Relaxed structures from a DFT study of In at the Σ13 (31-40)[0001] symmetric tilt grain boundary in hcp Ru

They can include metastable forms and reference structures, such as a clean host or a free molecule. Learned potentials proposed many of the starting structures, and made any amorphous part.

A periodic cell (InRu143), relaxed in r2SCAN with the first 24 atoms held:
144
Lattice="8.5247 0 0 4.2623 9.7498 0 0 0 23.9904" pbc="T T T"
Ru 3.197 2.252 0.565
Ru 7.459 2.252 0.565
Ru 5.328 8.077 0.669
Ru 9.591 8.077 0.669
Ru 7.459 9.561 0.87
Ru 11.722 9.561 0.87
Ru 5.328 5.434 0.982
Ru 9.591 5.434 0.982
Ru 3.197 6.902 1.822
Ru 7.459 6.902 1.822
Ru 5.328 2.799 1.96
Ru 9.591 2.799 1.96
Ru 5.328 7.674 22.031
Ru 9.591 7.674 22.031
Ru 3.197 2.027 22.169
Ru 7.459 2.027 22.169
Ru 1.066 0.559 23.008
Ru 5.328 0.559 23.008
Ru 3.197 4.686 23.12
Ru 7.459 4.686 23.12
Ru 5.328 3.202 23.321
Ru 9.591 3.202 23.321
Ru 3.197 7.127 23.426
Ru 7.459 7.127 23.426
Ru 3.197 4.312 2.214
Ru 7.459 4.312 2.216
Ru 1.066 0.191 2.477
Ru 5.328 0.191 2.477
Ru 3.197 1.633 3.033
Ru 7.46 1.633 3.035
Ru 5.327 7.284 3.231
Ru 9.591 7.283 3.23
Ru 7.46 8.791 3.57
Ru 11.722 8.793 3.568
Ru 5.328 4.681 3.739
Ru 9.592 4.681 3.739
Ru 3.197 6.144 4.312
Ru 7.46 6.147 4.312
Ru 1.067 2.045 4.521
Ru 5.328 2.045 4.521
Ru 3.198 3.549 4.854
Ru 7.46 3.55 4.852
Ru 5.332 9.184 5.069
Ru 9.589 9.184 5.069
Ru 3.197 0.918 5.608
Ru 7.46 0.916 5.618
Ru 5.328 6.546 5.808
Ru 9.591 6.546 5.808
Ru 7.461 8.051 6.165
Ru 11.723 8.054 6.165
Ru 5.328 3.94 6.365
Ru 9.593 3.94 6.365
Ru 3.198 5.425 6.918
Ru 7.46 5.417 6.901
Ru 1.068 1.309 7.116
Ru 5.327 1.31 7.117
Ru 3.198 2.809 7.454
Ru 7.461 2.813 7.455
Ru 5.333 8.459 7.661
Ru 9.588 8.459 7.661
Ru 3.198 0.178 8.221
Ru 7.46 0.18 8.18
Ru 5.329 5.805 8.4
Ru 9.592 5.805 8.4
Ru 3.198 7.315 8.736
Ru 7.461 7.307 8.74
Ru 5.327 3.221 8.951
Ru 9.593 3.221 8.951
Ru 3.199 4.659 9.498
Ru 7.461 4.654 9.494
Ru 1.115 0.527 9.733
Ru 5.281 0.527 9.733
Ru 3.198 2.064 10.032
Ru 7.461 2.06 10.023
Ru 5.389 7.693 10.157
Ru 9.533 7.693 10.157
Ru 7.462 9.174 10.988
Ru 5.344 5.027 11.121
Ru 9.577 5.027 11.122
In 11.723 9.168 11.209
Ru 3.197 6.449 11.333
Ru 7.46 6.508 11.346
Ru 5.332 2.598 11.427
Ru 9.592 2.598 11.427
Ru 5.352 7.476 12.569
Ru 9.568 7.476 12.57
Ru 3.199 1.677 12.677
Ru 7.461 1.717 12.707
Ru 1.121 0.149 12.928
Ru 5.277 0.15 12.926
Ru 3.197 4.3 13.008
Ru 7.46 4.338 13.023
Ru 5.324 2.859 13.823
Ru 9.597 2.859 13.823
Ru 3.198 6.961 13.949
Ru 7.46 6.957 13.974
Ru 5.325 5.439 14.235
Ru 9.595 5.439 14.236
Ru 7.461 9.564 14.524
Ru 11.723 9.573 14.509
Ru 5.327 8.117 15.05
Ru 9.594 8.117 15.05
Ru 3.198 2.466 15.242
Ru 7.46 2.474 15.25
Ru 1.064 0.967 15.588
Ru 5.332 0.967 15.587
Ru 3.198 5.073 15.752
Ru 7.46 5.072 15.757
Ru 5.328 3.598 16.329
Ru 9.592 3.598 16.329
Ru 7.46 7.699 16.54
Ru 11.722 7.7 16.536
Ru 5.327 6.196 16.869
Ru 9.592 6.196 16.869
Ru 3.197 0.565 17.088
Ru 7.459 0.563 17.087
Ru 5.329 8.828 17.626
Ru 9.591 8.828 17.627
Ru 3.197 3.194 17.824
Ru 7.46 3.196 17.827
Ru 1.066 1.689 18.186
Ru 5.328 1.689 18.185
Ru 3.198 5.805 18.378
Ru 7.46 5.804 18.381
Ru 5.329 4.322 18.922
Ru 9.592 4.322 18.922
Ru 7.46 8.434 19.138
Ru 11.723 8.435 19.137
Ru 5.329 6.931 19.466
Ru 9.591 6.932 19.466
Ru 3.197 1.283 19.678
Ru 7.46 1.283 19.677
Ru 5.329 9.564 20.254
Ru 9.592 9.564 20.254
Ru 3.198 3.924 20.421
Ru 7.46 3.923 20.421
Ru 1.066 2.417 20.76
Ru 5.328 2.417 20.76
Ru 3.197 6.514 20.954
Ru 7.459 6.515 20.954
Ru 5.328 5.071 21.515
Ru 9.591 5.07 21.515
Ru 7.46 9.19 21.779
Ru 11.722 9.189 21.779

A periodic cell (InRu143), relaxed in r2SCAN with the first 24 atoms held:
144
Lattice="8.5247 0 0 4.2623 9.7498 0 0 0 23.9904" pbc="T T T"
Ru 3.197 2.252 0.565
Ru 7.459 2.252 0.565
Ru 5.328 8.077 0.669
Ru 9.591 8.077 0.669
Ru 7.459 9.561 0.87
Ru 11.722 9.561 0.87
Ru 5.328 5.434 0.982
Ru 9.591 5.434 0.982
Ru 3.197 6.902 1.822
Ru 7.459 6.902 1.822
Ru 5.328 2.799 1.96
Ru 9.591 2.799 1.96
Ru 5.328 7.674 22.031
Ru 9.591 7.674 22.031
Ru 3.197 2.027 22.169
Ru 7.459 2.027 22.169
Ru 1.066 0.559 23.008
Ru 5.328 0.559 23.008
Ru 3.197 4.686 23.12
Ru 7.459 4.686 23.12
Ru 5.328 3.202 23.321
Ru 9.591 3.202 23.321
Ru 3.197 7.127 23.426
Ru 7.459 7.127 23.426
Ru 3.198 4.313 2.212
Ru 7.459 4.313 2.212
Ru 1.066 0.193 2.477
Ru 5.328 0.191 2.479
Ru 3.198 1.635 3.035
Ru 7.46 1.635 3.035
Ru 5.328 7.283 3.23
Ru 9.591 7.285 3.232
Ru 7.46 8.793 3.572
Ru 11.722 8.793 3.572
Ru 5.329 4.682 3.74
Ru 9.591 4.683 3.734
Ru 3.196 6.15 4.317
Ru 7.461 6.15 4.317
Ru 1.066 2.05 4.52
Ru 5.329 2.05 4.524
Ru 3.196 3.552 4.855
Ru 7.461 3.552 4.854
Ru 5.329 9.189 5.066
Ru 9.591 9.188 5.068
Ru 3.196 0.922 5.61
Ru 7.461 0.922 5.61
Ru 5.328 6.553 5.809
Ru 9.591 6.551 5.822
Ru 7.457 8.059 6.168
Ru 11.726 8.059 6.168
Ru 5.33 3.942 6.371
Ru 9.591 3.948 6.372
Ru 3.202 5.424 6.908
Ru 7.456 5.425 6.908
Ru 1.067 1.318 7.123
Ru 5.329 1.316 7.121
Ru 3.197 2.816 7.46
Ru 7.461 2.816 7.46
Ru 5.329 8.462 7.662
Ru 9.592 8.46 7.659
Ru 3.204 0.18 8.224
Ru 7.454 0.18 8.224
Ru 5.329 5.823 8.403
Ru 9.592 5.829 8.384
Ru 7.459 7.326 8.747
Ru 11.724 7.326 8.748
Ru 9.592 3.211 8.941
Ru 5.329 3.217 8.951
Ru 3.246 4.686 9.525
Ru 7.413 4.686 9.524
Ru 1.068 0.543 9.713
Ru 5.33 0.551 9.753
Ru 3.211 2.053 10.014
Ru 7.448 2.053 10.013
Ru 5.33 7.734 10.161
Ru 9.592 7.739 10.162
Ru 7.462 9.225 10.986
Ru 11.721 9.226 10.984
Ru 5.33 5.089 11.163
In 9.592 5.06 11.294
Ru 3.276 6.617 11.342
Ru 7.384 6.616 11.342
Ru 9.591 2.477 11.414
Ru 5.33 2.611 11.432
Ru 5.33 7.541 12.58
Ru 9.592 7.572 12.554
Ru 3.212 1.666 12.681
Ru 7.448 1.666 12.681
Ru 1.067 0.211 12.888
Ru 5.33 0.21 12.885
Ru 3.265 4.287 12.972
Ru 7.393 4.288 12.971
Ru 5.329 2.837 13.83
Ru 9.592 2.867 13.801
Ru 3.195 6.959 13.963
Ru 7.466 6.959 13.963
Ru 5.33 5.449 14.229
Ru 9.592 5.454 14.268
Ru 7.463 9.558 14.498
Ru 11.721 9.558 14.498
Ru 5.33 8.113 15.054
Ru 9.592 8.11 15.06
Ru 3.194 2.466 15.24
Ru 7.465 2.467 15.239
Ru 1.066 0.97 15.575
Ru 5.329 0.963 15.591
Ru 3.202 5.074 15.754
Ru 7.456 5.074 15.754
Ru 5.329 3.599 16.321
Ru 9.592 3.604 16.324
Ru 7.458 7.702 16.542
Ru 11.726 7.702 16.542
Ru 5.329 6.198 16.868
Ru 9.591 6.199 16.865
Ru 3.195 0.564 17.081
Ru 7.463 0.564 17.081
Ru 5.329 8.831 17.629
Ru 9.592 8.829 17.628
Ru 3.198 3.194 17.821
Ru 7.461 3.194 17.821
Ru 1.066 1.688 18.18
Ru 5.329 1.688 18.18
Ru 3.199 5.802 18.375
Ru 7.46 5.803 18.375
Ru 5.33 4.32 18.921
Ru 9.592 4.319 18.92
Ru 7.46 8.434 19.137
Ru 11.723 8.434 19.137
Ru 5.329 6.93 19.466
Ru 9.591 6.93 19.466
Ru 3.197 1.282 19.674
Ru 7.461 1.282 19.674
Ru 5.329 9.563 20.253
Ru 9.591 9.563 20.251
Ru 3.198 3.922 20.419
Ru 7.46 3.922 20.419
Ru 1.066 2.417 20.758
Ru 5.329 2.416 20.758
Ru 3.197 6.515 20.954
Ru 7.46 6.515 20.954
Ru 5.329 5.07 21.513
Ru 9.591 5.07 21.513
Ru 7.46 9.189 21.779
Ru 11.722 9.19 21.779

A periodic cell (InRu143), relaxed in r2SCAN with the first 24 atoms held:
144
Lattice="8.5247 0 0 4.2623 9.7498 0 0 0 23.9904" pbc="T T T"
Ru 3.197 2.252 0.565
Ru 7.459 2.252 0.565
Ru 5.328 8.077 0.669
Ru 9.591 8.077 0.669
Ru 7.459 9.561 0.87
Ru 11.722 9.561 0.87
Ru 5.328 5.434 0.982
Ru 9.591 5.434 0.982
Ru 3.197 6.902 1.822
Ru 7.459 6.902 1.822
Ru 5.328 2.799 1.96
Ru 9.591 2.799 1.96
Ru 5.328 7.674 22.031
Ru 9.591 7.674 22.031
Ru 3.197 2.027 22.169
Ru 7.459 2.027 22.169
Ru 1.066 0.559 23.008
Ru 5.328 0.559 23.008
Ru 3.197 4.686 23.12
Ru 7.459 4.686 23.12
Ru 5.328 3.202 23.321
Ru 9.591 3.202 23.321
Ru 3.197 7.127 23.426
Ru 7.459 7.127 23.426
Ru 3.197 4.311 2.21
Ru 7.459 4.31 2.21
Ru 1.067 0.184 2.479
Ru 5.328 0.184 2.479
Ru 3.197 1.617 3.031
Ru 7.46 1.623 3.031
Ru 5.328 7.267 3.229
Ru 9.592 7.268 3.229
Ru 7.46 8.781 3.573
Ru 11.722 8.783 3.569
Ru 5.331 4.667 3.741
Ru 9.588 4.667 3.741
Ru 3.197 6.13 4.327
Ru 7.46 6.132 4.317
Ru 1.065 2.026 4.523
Ru 5.33 2.026 4.522
Ru 3.198 3.53 4.854
Ru 7.46 3.53 4.861
Ru 5.329 9.167 5.072
Ru 9.592 9.167 5.072
Ru 3.198 0.899 5.626
Ru 7.46 0.893 5.612
Ru 5.33 6.529 5.812
Ru 9.589 6.53 5.813
Ru 7.461 8.03 6.171
Ru 11.723 8.034 6.178
Ru 5.327 3.922 6.366
Ru 9.593 3.922 6.366
Ru 3.198 5.406 6.857
Ru 7.46 5.4 6.896
Ru 1.066 1.276 7.118
Ru 5.33 1.275 7.119
Ru 3.198 2.77 7.438
Ru 7.46 2.78 7.44
Ru 5.333 8.425 7.679
Ru 9.588 8.425 7.679
Ru 3.198 0.126 8.232
Ru 7.461 0.133 8.239
Ru 5.382 5.776 8.391
Ru 9.538 5.777 8.39
Ru 3.199 7.296 8.75
Ru 7.46 7.299 8.776
Ru 5.401 3.159 8.927
Ru 9.52 3.158 8.928
Ru 7.461 4.638 9.553
In 3.198 4.589 9.69
Ru 1.046 0.498 9.767
Ru 5.352 0.499 9.767
Ru 3.199 1.912 10.013
Ru 7.461 2.023 10.055
Ru 5.31 7.649 10.17
Ru 9.613 7.65 10.169
Ru 7.46 9.142 11.012
Ru 11.722 9.171 11.037
Ru 5.423 5.06 11.317
Ru 9.497 5.059 11.316
Ru 5.276 2.595 11.396
Ru 9.648 2.594 11.397
Ru 7.46 6.548 11.354
Ru 3.196 6.568 11.425
Ru 7.46 1.737 12.649
Ru 5.351 7.568 12.569
Ru 9.567 7.567 12.57
Ru 3.199 1.705 12.677
Ru 1.058 0.258 12.863
Ru 5.338 0.258 12.864
Ru 3.197 4.365 13.069
Ru 7.46 4.388 13.097
Ru 5.337 2.891 13.806
Ru 9.583 2.891 13.806
Ru 3.198 7.014 13.973
Ru 7.46 7.01 13.982
Ru 5.33 5.499 14.237
Ru 9.589 5.499 14.237
Ru 7.46 9.604 14.483
Ru 11.722 9.611 14.477
Ru 5.327 8.152 15.062
Ru 9.593 8.152 15.061
Ru 3.197 2.499 15.232
Ru 7.46 2.505 15.229
Ru 1.064 1.003 15.574
Ru 5.33 1.003 15.573
Ru 3.197 5.108 15.749
Ru 7.46 5.111 15.758
Ru 5.327 3.629 16.319
Ru 9.592 3.629 16.32
Ru 7.46 7.728 16.545
Ru 11.722 7.732 16.543
Ru 5.326 6.232 16.875
Ru 9.592 6.232 16.875
Ru 3.197 0.59 17.076
Ru 7.459 0.591 17.077
Ru 5.329 8.853 17.628
Ru 9.591 8.853 17.628
Ru 3.198 3.216 17.817
Ru 7.46 3.217 17.817
Ru 1.066 1.713 18.175
Ru 5.328 1.713 18.175
Ru 3.198 5.826 18.38
Ru 7.46 5.827 18.381
Ru 5.329 4.339 18.921
Ru 9.592 4.338 18.921
Ru 7.46 8.454 19.14
Ru 11.722 8.453 19.138
Ru 5.329 6.952 19.468
Ru 9.591 6.952 19.468
Ru 3.197 1.301 19.669
Ru 7.46 1.301 19.669
Ru 5.329 9.578 20.258
Ru 9.591 9.578 20.258
Ru 3.198 3.933 20.419
Ru 7.46 3.932 20.419
Ru 1.066 2.43 20.757
Ru 5.329 2.43 20.757
Ru 3.197 6.526 20.953
Ru 7.46 6.525 20.953
Ru 5.328 5.076 21.515
Ru 9.591 5.076 21.515
Ru 7.46 9.193 21.783
Ru 11.722 9.193 21.783

A periodic cell (InRu143), relaxed in r2SCAN with the first 24 atoms held:
144
Lattice="8.5247 0 0 4.2623 9.7498 0 0 0 23.9904" pbc="T T T"
Ru 3.197 2.252 0.565
Ru 7.459 2.252 0.565
Ru 5.328 8.077 0.669
Ru 9.591 8.077 0.669
Ru 7.459 9.561 0.87
Ru 11.722 9.561 0.87
Ru 5.328 5.434 0.982
Ru 9.591 5.434 0.982
Ru 3.197 6.902 1.822
Ru 7.459 6.902 1.822
Ru 5.328 2.799 1.96
Ru 9.591 2.799 1.96
Ru 5.328 7.674 22.031
Ru 9.591 7.674 22.031
Ru 3.197 2.027 22.169
Ru 7.459 2.027 22.169
Ru 1.066 0.559 23.008
Ru 5.328 0.559 23.008
Ru 3.197 4.686 23.12
Ru 7.459 4.686 23.12
Ru 5.328 3.202 23.321
Ru 9.591 3.202 23.321
Ru 3.197 7.127 23.426
Ru 7.459 7.127 23.426
Ru 3.197 4.31 2.217
Ru 7.459 4.31 2.217
Ru 1.066 0.189 2.473
Ru 5.329 0.188 2.478
Ru 3.196 1.633 3.036
Ru 7.462 1.633 3.036
Ru 5.329 7.28 3.23
Ru 9.591 7.28 3.233
Ru 7.46 8.789 3.573
Ru 11.723 8.789 3.572
Ru 5.329 4.677 3.736
Ru 9.591 4.678 3.736
Ru 3.199 6.142 4.313
Ru 7.459 6.142 4.314
Ru 1.067 2.033 4.539
Ru 5.328 2.036 4.526
Ru 3.201 3.545 4.854
Ru 7.456 3.545 4.855
Ru 5.329 9.178 5.073
Ru 9.591 9.175 5.075
Ru 3.201 0.905 5.62
Ru 7.457 0.905 5.62
Ru 9.591 6.547 5.81
Ru 5.329 6.555 5.815
Ru 7.461 8.047 6.175
Ru 11.723 8.048 6.175
Ru 5.33 3.936 6.366
Ru 9.592 3.937 6.356
Ru 3.197 5.419 6.904
Ru 7.461 5.419 6.903
Ru 1.067 1.32 7.095
Ru 5.329 1.306 7.12
Ru 3.203 2.804 7.455
Ru 7.456 2.803 7.454
Ru 5.33 8.444 7.659
Ru 9.592 8.445 7.678
Ru 3.253 0.187 8.22
Ru 7.406 0.187 8.219
Ru 5.33 5.79 8.384
Ru 9.592 5.79 8.401
Ru 3.202 7.308 8.748
Ru 7.456 7.309 8.749
Ru 5.329 3.204 8.947
Ru 9.591 3.236 8.924
Ru 3.201 4.657 9.481
Ru 7.458 4.657 9.481
Ru 5.331 0.514 9.836
In 1.067 0.432 9.96
Ru 3.24 2.066 10.057
Ru 7.42 2.067 10.058
Ru 5.329 7.591 10.179
Ru 9.593 7.647 10.165
Ru 5.329 5.037 11.14
Ru 9.592 5.054 11.117
Ru 3.199 6.482 11.334
Ru 7.46 6.482 11.333
Ru 7.622 9.057 11.3
Ru 11.561 9.057 11.31
Ru 5.33 2.621 11.44
Ru 9.592 2.676 11.445
Ru 9.591 7.471 12.545
Ru 5.33 7.469 12.569
Ru 3.179 1.714 12.681
Ru 7.479 1.715 12.681
Ru 5.329 0.273 12.923
Ru 1.067 0.188 12.966
Ru 3.2 4.353 13.021
Ru 7.457 4.352 13.021
Ru 5.329 2.871 13.833
Ru 9.591 2.878 13.836
Ru 3.196 6.971 13.96
Ru 7.462 6.971 13.961
Ru 5.329 5.464 14.237
Ru 9.591 5.462 14.233
Ru 7.466 9.584 14.472
Ru 11.716 9.585 14.47
Ru 5.329 8.129 15.04
Ru 9.591 8.131 15.031
Ru 3.196 2.473 15.248
Ru 7.462 2.473 15.248
Ru 1.066 0.965 15.579
Ru 5.329 0.969 15.582
Ru 3.198 5.079 15.754
Ru 7.46 5.079 15.755
Ru 5.329 3.605 16.329
Ru 9.591 3.607 16.334
Ru 7.46 7.71 16.528
Ru 11.722 7.71 16.528
Ru 5.328 6.205 16.867
Ru 9.59 6.209 16.862
Ru 3.197 0.568 17.084
Ru 7.459 0.568 17.084
Ru 5.329 8.834 17.622
Ru 9.591 8.835 17.621
Ru 3.198 3.201 17.824
Ru 7.459 3.201 17.823
Ru 1.066 1.695 18.182
Ru 5.329 1.694 18.184
Ru 3.197 5.814 18.376
Ru 7.46 5.814 18.376
Ru 5.329 4.329 18.921
Ru 9.591 4.328 18.921
Ru 7.46 8.438 19.135
Ru 11.722 8.439 19.135
Ru 5.328 6.938 19.465
Ru 9.591 6.939 19.464
Ru 3.197 1.285 19.675
Ru 7.46 1.286 19.675
Ru 5.329 9.566 20.251
Ru 9.591 9.566 20.251
Ru 3.198 3.927 20.421
Ru 7.46 3.927 20.421
Ru 1.066 2.421 20.76
Ru 5.328 2.42 20.759
Ru 3.196 6.517 20.953
Ru 7.46 6.517 20.953
Ru 5.328 5.072 21.515
Ru 9.59 5.072 21.515
Ru 7.46 9.191 21.777
Ru 11.722 9.191 21.777

A periodic cell (InRu143), relaxed in r2SCAN with the first 24 atoms held:
144
Lattice="8.5247 0 0 4.2623 9.7498 0 0 0 23.9904" pbc="T T T"
Ru 3.197 2.252 0.565
Ru 7.459 2.252 0.565
Ru 5.328 8.077 0.669
Ru 9.591 8.077 0.669
Ru 7.459 9.561 0.87
Ru 11.722 9.561 0.87
Ru 5.328 5.434 0.982
Ru 9.591 5.434 0.982
Ru 3.197 6.902 1.822
Ru 7.459 6.902 1.822
Ru 5.328 2.799 1.96
Ru 9.591 2.799 1.96
Ru 5.328 7.674 22.031
Ru 9.591 7.674 22.031
Ru 3.197 2.027 22.169
Ru 7.459 2.027 22.169
Ru 1.066 0.559 23.008
Ru 5.328 0.559 23.008
Ru 3.197 4.686 23.12
Ru 7.459 4.686 23.12
Ru 5.328 3.202 23.321
Ru 9.591 3.202 23.321
Ru 3.197 7.127 23.426
Ru 7.459 7.127 23.426
Ru 3.197 4.312 2.217
Ru 7.46 4.313 2.214
Ru 1.065 0.19 2.477
Ru 5.329 0.19 2.477
Ru 3.197 1.635 3.037
Ru 7.46 1.633 3.038
Ru 5.328 7.283 3.231
Ru 9.591 7.283 3.231
Ru 7.46 8.793 3.569
Ru 11.722 8.79 3.573
Ru 5.328 4.679 3.74
Ru 9.592 4.68 3.741
Ru 3.198 6.147 4.311
Ru 7.46 6.146 4.312
Ru 1.068 2.047 4.526
Ru 5.327 2.048 4.526
Ru 3.198 3.547 4.855
Ru 7.46 3.549 4.853
Ru 5.328 9.186 5.071
Ru 9.593 9.186 5.07
Ru 3.197 0.915 5.611
Ru 7.46 0.918 5.605
Ru 5.327 6.55 5.809
Ru 9.592 6.549 5.809
Ru 7.461 8.055 6.159
Ru 11.723 8.059 6.182
Ru 5.33 3.94 6.368
Ru 9.591 3.94 6.368
Ru 3.198 5.427 6.915
Ru 7.46 5.423 6.904
Ru 1.064 1.298 7.122
Ru 5.333 1.298 7.121
Ru 3.199 2.813 7.473
Ru 7.461 2.813 7.454
Ru 5.33 8.455 7.657
Ru 9.591 8.455 7.656
Ru 3.198 0.169 8.231
Ru 7.461 0.163 8.254
Ru 5.333 5.819 8.422
Ru 9.588 5.818 8.422
Ru 7.461 7.323 8.722
Ru 11.723 7.325 8.735
Ru 5.339 3.217 8.946
Ru 9.583 3.217 8.947
Ru 3.199 4.62 9.427
Ru 7.462 4.657 9.462
Ru 1.07 0.541 9.758
Ru 5.327 0.542 9.758
Ru 3.198 2.035 10.019
Ru 7.46 2.05 10.027
Ru 5.401 7.731 10.163
Ru 9.521 7.731 10.163
Ru 7.461 9.204 11.028
Ru 11.724 9.3 11.008
Ru 5.437 4.966 11.079
Ru 9.487 4.965 11.078
Ru 7.461 6.541 11.316
Ru 5.298 2.579 11.427
Ru 9.625 2.579 11.427
In 3.199 6.473 11.369
Ru 5.42 7.515 12.57
Ru 9.504 7.513 12.57
Ru 3.199 1.649 12.684
Ru 7.461 1.695 12.663
Ru 1.06 0.194 12.887
Ru 5.339 0.194 12.887
Ru 7.461 4.33 13.047
Ru 3.199 4.24 13.1
Ru 5.349 2.837 13.825
Ru 9.573 2.837 13.825
Ru 3.199 6.977 13.987
Ru 7.461 6.973 13.983
Ru 5.332 5.443 14.227
Ru 9.589 5.444 14.228
Ru 7.461 9.562 14.503
Ru 11.724 9.578 14.496
Ru 5.324 8.121 15.053
Ru 9.599 8.121 15.053
Ru 3.198 2.466 15.232
Ru 7.461 2.466 15.245
Ru 1.067 0.963 15.589
Ru 5.329 0.962 15.589
Ru 3.198 5.075 15.746
Ru 7.46 5.078 15.752
Ru 5.33 3.603 16.323
Ru 9.591 3.603 16.323
Ru 7.461 7.699 16.541
Ru 11.723 7.705 16.526
Ru 5.327 6.198 16.866
Ru 9.593 6.198 16.866
Ru 3.197 0.561 17.087
Ru 7.46 0.564 17.088
Ru 5.329 8.827 17.628
Ru 9.591 8.828 17.628
Ru 3.198 3.194 17.82
Ru 7.461 3.195 17.823
Ru 1.067 1.689 18.18
Ru 5.328 1.69 18.18
Ru 3.198 5.808 18.381
Ru 7.46 5.805 18.379
Ru 5.329 4.322 18.921
Ru 9.593 4.322 18.921
Ru 7.461 8.435 19.141
Ru 11.723 8.435 19.139
Ru 5.329 6.933 19.466
Ru 9.591 6.933 19.466
Ru 3.198 1.285 19.674
Ru 7.46 1.285 19.674
Ru 5.329 9.564 20.254
Ru 9.592 9.565 20.254
Ru 3.198 3.923 20.418
Ru 7.46 3.924 20.419
Ru 1.066 2.419 20.758
Ru 5.329 2.419 20.758
Ru 3.197 6.515 20.953
Ru 7.46 6.515 20.954
Ru 5.328 5.07 21.514
Ru 9.591 5.07 21.514
Ru 7.46 9.19 21.781
Ru 11.722 9.19 21.782

A periodic cell (InRu143), relaxed in r2SCAN with the first 24 atoms held:
144
Lattice="8.5247 0 0 4.2623 9.7498 0 0 0 23.9904" pbc="T T T"
Ru 3.197 2.252 0.565
Ru 7.459 2.252 0.565
Ru 5.328 8.077 0.669
Ru 9.591 8.077 0.669
Ru 7.459 9.561 0.87
Ru 11.722 9.561 0.87
Ru 5.328 5.434 0.982
Ru 9.591 5.434 0.982
Ru 3.197 6.902 1.822
Ru 7.459 6.902 1.822
Ru 5.328 2.799 1.96
Ru 9.591 2.799 1.96
Ru 5.328 7.674 22.031
Ru 9.591 7.674 22.031
Ru 3.197 2.027 22.169
Ru 7.459 2.027 22.169
Ru 1.066 0.559 23.008
Ru 5.328 0.559 23.008
Ru 3.197 4.686 23.12
Ru 7.459 4.686 23.12
Ru 5.328 3.202 23.321
Ru 9.591 3.202 23.321
Ru 3.197 7.127 23.426
Ru 7.459 7.127 23.426
Ru 3.197 4.313 2.216
Ru 7.459 4.313 2.217
Ru 1.066 0.188 2.476
Ru 5.328 0.188 2.478
Ru 3.198 1.627 3.033
Ru 7.46 1.627 3.033
Ru 5.328 7.278 3.234
Ru 9.591 7.277 3.236
Ru 7.461 8.787 3.572
Ru 11.721 8.787 3.573
Ru 5.328 4.676 3.742
Ru 9.591 4.678 3.74
Ru 3.197 6.139 4.317
Ru 7.46 6.138 4.317
Ru 1.066 2.039 4.518
Ru 5.328 2.04 4.524
Ru 3.195 3.544 4.851
Ru 7.463 3.544 4.85
Ru 5.329 9.176 5.067
Ru 9.592 9.18 5.073
Ru 3.195 0.912 5.614
Ru 7.462 0.912 5.614
Ru 5.328 6.538 5.814
Ru 9.591 6.537 5.813
Ru 7.46 8.046 6.169
Ru 11.723 8.046 6.169
Ru 5.33 3.934 6.36
Ru 9.591 3.921 6.374
Ru 3.198 5.41 6.919
Ru 7.459 5.41 6.919
Ru 1.067 1.301 7.141
Ru 5.329 1.299 7.119
Ru 3.206 2.808 7.454
Ru 7.452 2.808 7.454
Ru 9.591 8.438 7.667
Ru 5.329 8.455 7.661
Ru 3.213 0.153 8.213
Ru 7.446 0.153 8.213
Ru 5.329 5.798 8.425
Ru 9.592 5.798 8.43
Ru 3.199 7.303 8.751
Ru 7.46 7.303 8.75
Ru 5.33 3.241 8.936
Ru 9.591 3.237 8.9
Ru 3.188 4.664 9.545
Ru 7.471 4.664 9.545
Ru 1.068 0.449 9.671
Ru 5.329 0.508 9.741
Ru 3.281 2.015 10.001
Ru 7.378 2.014 10.001
Ru 5.329 7.696 10.171
Ru 9.591 7.688 10.171
Ru 7.476 9.188 11.005
Ru 11.705 9.188 11.005
Ru 5.33 5.07 11.165
Ru 9.592 5.151 11.218
Ru 3.211 6.555 11.334
Ru 7.448 6.556 11.334
In 9.592 2.515 11.385
Ru 5.33 2.622 11.41
Ru 5.33 7.504 12.563
Ru 9.594 7.523 12.569
Ru 3.283 1.679 12.677
Ru 7.377 1.68 12.678
Ru 5.33 0.193 12.893
Ru 1.067 0.152 12.958
Ru 3.219 4.381 12.99
Ru 7.441 4.382 12.989
Ru 5.329 2.893 13.821
Ru 9.592 2.926 13.856
Ru 3.201 6.98 13.97
Ru 7.459 6.98 13.969
Ru 5.329 5.463 14.231
Ru 9.591 5.475 14.215
Ru 7.465 9.571 14.509
Ru 11.718 9.571 14.51
Ru 5.329 8.142 15.051
Ru 9.591 8.127 15.054
Ru 3.205 2.481 15.231
Ru 7.453 2.481 15.23
Ru 1.066 0.985 15.56
Ru 5.329 0.982 15.586
Ru 3.197 5.081 15.748
Ru 7.461 5.081 15.748
Ru 5.329 3.608 16.327
Ru 9.591 3.594 16.322
Ru 7.46 7.714 16.536
Ru 11.722 7.714 16.536
Ru 5.329 6.205 16.866
Ru 9.591 6.208 16.872
Ru 3.195 0.579 17.078
Ru 7.462 0.579 17.078
Ru 5.329 8.838 17.626
Ru 9.591 8.839 17.624
Ru 3.196 3.205 17.823
Ru 7.462 3.205 17.823
Ru 1.066 1.7 18.186
Ru 5.328 1.698 18.179
Ru 3.198 5.813 18.376
Ru 7.46 5.814 18.376
Ru 5.33 4.331 18.92
Ru 9.592 4.33 18.92
Ru 7.46 8.441 19.138
Ru 11.723 8.441 19.138
Ru 5.329 6.941 19.465
Ru 9.591 6.939 19.465
Ru 3.198 1.288 19.674
Ru 7.459 1.288 19.674
Ru 5.329 9.568 20.254
Ru 9.591 9.568 20.255
Ru 3.198 3.927 20.418
Ru 7.46 3.927 20.418
Ru 1.066 2.421 20.757
Ru 5.329 2.422 20.758
Ru 3.197 6.518 20.952
Ru 7.46 6.518 20.952
Ru 5.329 5.071 21.515
Ru 9.591 5.072 21.517
Ru 7.46 9.191 21.777
Ru 11.722 9.191 21.778
